* monoclinic CuCoMnF6 (Pc): r2SCAN+U ΔE_f -2.36 eV/atom